Calculated properties

CH₃CH(CH₃)NCCH₃ adsorbed on θ-CuAl₂(101) (Al/Cu-terminated) by r²SCAN+rVV10//rev-vdW-DF2 (remark: the same calculation in rev-vdW-DF2 missed its lab check) => formation energy referenced to gas-phase CH₄, NH₃ and H₂ 3.97 eV
CH3O adsorbed on Ir(111) precovered with 1.9 (Cp) per nm², 1.61 nm² cell by rev-vdW-DF2 (remark: this method missed its lab check on clean surfaces; the layer has a lower arrangement that the search missed) => formation energy referenced to gas-phase CH₄, H₂O and H₂ 1.08 eV